V3CrN4 (space group R-3m) by SCAN+rVV10 (remark: doubtful) -> D(E) averaged from about 0.2 eV below to about 0.2 eV above E_F 0.578 states/eV per atom, spin polarization P close to the Fermi level -35.31 %, max. atomic spin moment m_s 2.558 Bohr magnetons
SrCaFeN2 (space group C2/m, monoclinic) by HSE -> V/N 18.1 Å3/atom
TiTaV2O6 (space group R3, rhombohedral) by GGA-PBEsol -> D(E) averaged from about 0.2 eV below to about 0.2 eV above E_F 0.457 states/eV per atom, spin polarization P close to the Fermi level 57.46 %, max. atomic spin moment m_s 1.580 Bohr magnetons
ordered Cd0.2Zn0.8Se (space group I-4m2, tetragonal) by optB88-vdW -> electron effective mass m* 0.09 m_e